Computed values

TASK gives Hf on Si's site near the interface of monoclinic HfO2(001) on amorphous SiO2 (4-coordinated site (all O) in amorphous SiO2, 0.9 Å away from interface 2) (remark: one site in one model; shallow levels aren't counted) a stable charge with the Fermi level at the VBM of monoclinic HfO2 of 0.00 e and a stable charge with the Fermi level at the CBM of monoclinic HfO2 of -1 e.